a mean-field microkinetic model on rev-vdW-DF2 (worse than guessing on published processes) gives thermal-mode ALD of HfN, step 1 HfBr4, step 2 NH3, on the HfN(100) growth surface with both Hf and N in the terminating layer (doses: 10 Pa for 2 s then 100 Pa for 10 s, with 5 s purges) (remark: this model missed its lab check; the model lacks some of a nitride's states, so a lack of growth may be false; saturation is unsure, as dense layers rebuild the surface; no growth of HfN; that may be false, as this functional puts deposition too far uphill) a net GPC (Hf, 100 °C) of 0.00 atoms/nm², a net GPC (N, 100 °C) of 0.00 atoms/nm², a net GPC (Hf, 200 °C) of 0.00 atoms/nm², a net GPC (N, 200 °C) of 0.00 atoms/nm², a net GPC (Hf, 300 °C) of 0.00 atoms/nm² and a net GPC (N, 300 °C) of 0.00 atoms/nm².